Computed values

Q: What does PBEsol+U+V give for MgAlCrO4 (space group Imma) (element: Cr)?
A: The average Hubbard interaction ⟨U⟩ by the linear-response (LR) method is 6.22 eV, the linear-response inter-site V averaged over the ligands is 0.88 eV and the d character of the VBM (PBEsol+U+V) is 15 %.

Task: estimate the PBEsol+U+V result for FeCrO3 (space group R-3) (element: Fe).
Answer: average Hubbard interaction ⟨U⟩ by the linear-response (LR) method 5.98 eV, linear-response inter-site V averaged over the ligands 0.97 eV and d character of the VBM (PBEsol+U+V) 16 %

Task: estimate the PBEsol+U+V result for Rb2CrVCl6 (space group C2/m) (element: V).
Answer: average Hubbard interaction ⟨U⟩ by the linear-response (LR) method 5.20 eV, linear-response inter-site V averaged over the ligands 0.22 eV and d character of the VBM (PBEsol+U+V) 41 %

Q: What does PBEsol+U+V give for Li2NiFe2O5 (space group C2/m) (element: Fe)?
A: The average Hubbard interaction ⟨U⟩ by the linear-response (LR) method is 5.53 eV, the linear-response inter-site V averaged over the ligands is 0.80 eV and the d character of the VBM (PBEsol+U+V) is 15 %.

Q: What does PBEsol+U+V give for FePS4 (space group C2/m) (element: Fe)?
A: The average Hubbard interaction ⟨U⟩ by the linear-response (LR) method is 5.80 eV, the linear-response inter-site V averaged over the ligands is 0.40 eV and the d character of the VBM (PBEsol+U+V) is 11 %.

Q: What does PBEsol+U+V give for BaCo2O4 (space group C2) (element: Co)?
A: The average Hubbard interaction ⟨U⟩ by the linear-response (LR) method is 7.09 eV, the linear-response inter-site V averaged over the ligands is 1.57 eV and the d character of the VBM (PBEsol+U+V) is 19 %.

Q: What does PBEsol+U+V give for CoF3 (space group Cmmm) (element: Co)?
A: The average Hubbard interaction ⟨U⟩ by the linear-response (LR) method is 7.19 eV, the linear-response inter-site V averaged over the ligands is 1.70 eV and the d character of the VBM (PBEsol+U+V) is 5 %.

Q: What does PBEsol+U+V give for LiCoF4 (space group P21/c) (element: Co)?
A: The average Hubbard interaction ⟨U⟩ by the linear-response (LR) method is 5.67 eV, the linear-response inter-site V averaged over the ligands is 0.98 eV and the d character of the VBM (PBEsol+U+V) is 18 %.

Q: What does PBEsol+U+V give for LiFeW3Cl12 (space group P312) (element: W)?
A: The average Hubbard interaction ⟨U⟩ by the linear-response (LR) method is 3.07 eV, the linear-response inter-site V averaged over the ligands is 0.19 eV and the d character of the VBM (PBEsol+U+V) is 60 %.

Q: What does PBEsol+U+V give for MnV2O7 (space group C2) (element: Mn)?
A: The average Hubbard interaction ⟨U⟩ by the linear-response (LR) method is 8.06 eV, the linear-response inter-site V averaged over the ligands is 1.66 eV and the d character of the VBM (PBEsol+U+V) is 3 %.

Task: estimate the PBEsol+U+V result for Ba2NiTaO6 (space group R-3m) (element: Ni).
Answer: average Hubbard interaction ⟨U⟩ by the linear-response (LR) method 8.97 eV, linear-response inter-site V averaged over the ligands 1.16 eV and d character of the VBM (PBEsol+U+V) 2 %

Task: estimate the PBEsol+U+V result for Ag2XeF6 (space group Cmce) (element: Ag).
Answer: average Hubbard interaction ⟨U⟩ by the linear-response (LR) method 6.94 eV, linear-response inter-site V averaged over the ligands 1.25 eV and d character of the VBM (PBEsol+U+V) 22 %

Q: What does PBEsol+U+V give for nickel pyrophosphate (space group P-31m) (element: Ni)?
A: The average Hubbard interaction ⟨U⟩ by the linear-response (LR) method is 8.17 eV, the linear-response inter-site V averaged over the ligands is 0.96 eV and the d character of the VBM (PBEsol+U+V) is 8 %.

Q: What does PBEsol+U+V give for CaCu2F7 (space group C2/c) (element: Cu)?
A: The average Hubbard interaction ⟨U⟩ by the linear-response (LR) method is 9.00 eV, the linear-response inter-site V averaged over the ligands is 1.31 eV and the d character of the VBM (PBEsol+U+V) is 21 %.

Q: What does PBEsol+U+V give for Sr2CrVO6 (space group Fm-3m) (element: Cr)?
A: The average Hubbard interaction ⟨U⟩ by the linear-response (LR) method is 6.81 eV, the linear-response inter-site V averaged over the ligands is 1.48 eV and the d character of the VBM (PBEsol+U+V) is 8 %.

Q: What does PBEsol+U+V give for manganese chromate (space group Cmmm) (element: Cr)?
A: The average Hubbard interaction ⟨U⟩ by the linear-response (LR) method is 7.74 eV, the linear-response inter-site V averaged over the ligands is 1.57 eV and the d character of the VBM (PBEsol+U+V) is 6 %.

Q: What does PBEsol+U+V give for CoReO4 (space group Immm) (element: Co)?
A: The average Hubbard interaction ⟨U⟩ by the linear-response (LR) method is 8.80 eV, the linear-response inter-site V averaged over the ligands is 1.32 eV and the d character of the VBM (PBEsol+U+V) is 38 %.

Task: estimate the PBEsol+U+V result for zincblende cobalt(II) oxide (element: Co).
Answer: average Hubbard interaction ⟨U⟩ by the linear-response (LR) method 7.28 eV, linear-response inter-site V averaged over the ligands 1.03 eV and d character of the VBM (PBEsol+U+V) 32 %

Q: What does PBEsol+U+V give for NiTiO2F2 (space group I41md) (element: Ni)?
A: The average Hubbard interaction ⟨U⟩ by the linear-response (LR) method is 7.88 eV, the linear-response inter-site V averaged over the ligands is 0.98 eV and the d character of the VBM (PBEsol+U+V) is 4 %.